{"compound": "Zn_2 adsorbed on TMS-functionalized α-cristobalite SiO2(101) (2.4 O-TMS and 2.4 OH groups per nm²)", "system": "most favorable adsorption geometry found, cluster unreacted with the surface", "method": "PBEsol", "remark": "the same calculation in r2SCAN+rVV10 missed its lab check; may include a change of the surface itself; an atom lies within the surface; a cluster changed between flat and heaped in this method; the flat form isn't level", "energy per atom relative to the bulk metal [eV]": 1.43, "binding energy per atom against free atoms (positive if bound) [eV]": 0.15}